{"compound": "Si(SeO3)2", "space_group": "P2_1/c, monoclinic", "method": "r²SCAN shifted to the HSE06 gap", "refractive index along the b axis at 589 nm": 1.81, "refractive index n for 589 nm light polarised almost normal to the a–b plane": 1.82, "n (λ = 589 nm, E at 8° to a)": 1.90}
{"compound": "Na2Mg2BiAs", "space_group": "P4mm, tetragonal", "method": "r²SCAN+rVV10 shifted to the HSE06 gap", "ordinary refractive index at 589 nm": 3.63, "index of refraction for c-polarized light (589 nm)": 3.34}
{"compound": "Ni2NbBO6", "space_group": "Pnma, orthorhombic", "method": "r²SCAN+U shifted to the HSE06 gap", "n (E ∥ a, λ = 589 nm)": 2.06, "refractive index along the b axis at 589 nm": 2.21, "index of refraction for c-polarized light (589 nm)": 2.14}
{"compound": "Bi4O4Se3", "space_group": "Amm2, orthorhombic", "method": "r²SCAN shifted to the HSE06 gap + spin-orbit coupling", "n (E ∥ a, λ = 589 nm)": 5.37, "refractive index along the b axis at 589 nm": 4.13, "index of refraction for c-polarized light (589 nm)": 3.71}
{"compound": "TbMnO3", "space_group": "Pnma", "method": "r²SCAN+U shifted to the HSE06 gap", "n (E ∥ a, λ = 589 nm)": 2.40, "refractive index along the b axis at 589 nm": 2.29, "index of refraction for c-polarized light (589 nm)": 2.50}
{"compound": "copper(II) molybdate (CuMoO4)", "space_group": "P2_1/c, monoclinic", "method": "r²SCAN shifted to the HSE06 gap", "index of refraction at 589 nm for light polarized perpendicular to the ab-plane": 2.10, "refractive index along the b axis at 589 nm": 2.14, "n (E ∥ a, λ = 589 nm)": 2.23}
{"compound": "TlGd(CO3)2", "space_group": "C2/c, monoclinic", "method": "r²SCAN shifted to the HSE06 gap", "RI at 589 nm (20° from the c axis)": 1.72, "refractive index along the b axis at 589 nm": 1.81, "n (λ = 589 nm, E at 42° to a)": 1.85}
{"compound": "ordered CsScTe0.5Se1.5", "space_group": "P3m1, trigonal", "method": "r²SCAN+rVV10 shifted to the HSE06 gap", "ordinary refractive index at 589 nm": 2.96, "index of refraction for c-polarized light (589 nm)": 2.60}
{"compound": "Mg2CdIO6", "space_group": "R3, rhombohedral", "method": "r²SCAN shifted to the HSE06 gap", "ordinary refractive index at 589 nm": 2.14, "index of refraction for c-polarized light (589 nm)": 1.79}
{"compound": "TlMgPuCl6", "space_group": "P-31c, trigonal", "method": "r²SCAN+rVV10 shifted to the HSE06 gap", "ordinary refractive index at 589 nm": 1.73, "index of refraction for c-polarized light (589 nm)": 1.71}
{"compound": "monoclinic iron orthoniobate", "space_group": "P2/c, monoclinic", "method": "r²SCAN+U shifted to the HSE06 gap", "refractive index along the b axis at 589 nm": 2.35, "RI at 589 nm (5° from the c axis)": 2.47, "index of refraction at 589 nm approximately perpendicular to the bc-plane": 2.52}
{"compound": "Rb2ZnP2Se6", "space_group": "P-1", "method": "r²SCAN+rVV10 shifted to the HSE06 gap", "n (λ = 589 nm, E at 48° to a)": 2.34, "refractive index n at 26° from [010] (λ = 589 nm)": 2.45, "RI at 589 nm (9° from the c axis)": 2.58}